Crystal & Symmetry & System & Method & Remark & E$_{vac}$ − E$_{CBM}$ [eV] \\
\hline
Ga$_{2}$Si$_{2}$O$_{7}$ & P2$_{1}$/c, no. 14 & (010) face, thickness t = 9.4 Å & HSEsol & - & 4.5 \\
PtPd$_{2}$Te$_{3}$Se$_{3}$ & - & atomically thin sheet & LDA & doubtful & 4.3 \\
ordered Ga$_{0.2}$Al$_{0.8}$N & I$\bar{4}$, no. 82 & (100) face, thickness t = 13.9 Å & HSEsol & - & 4.6 \\
cadmium metastannate (CdSnO$_{3}$) & P2$_{1}$/m, no. 11 & (010) face, thickness t = 11.4 Å & HSEsol & - & 4.5 \\
ordered In$_{0.75}$Al$_{0.25}$As & P3m1, no. 156 & (11$\bar{2}$0) face, thickness t = 8.4 Å & HISS & - & 3.7 \\
CdSiN$_{2}$ & I$\bar{4}$2d, no. 122 & (110) face, thickness t = 13.5 Å & GGA-PBEsol & - & 4.2 \\
Na$_{3}$Ca$_{2}$BiO$_{6}$ & Fddd, no. 70 & (001) face, thickness t = 10.0 Å & HSE & - & 1.9 \\
MgCd$_{2}$S$_{3}$ & - & (10$\bar{1}$0) thin film, approx. thickness: 10 Å, orientation: {211} (parent cubic basis), substitution: Mn for outermost Cd & LDA & - & 4.9 \\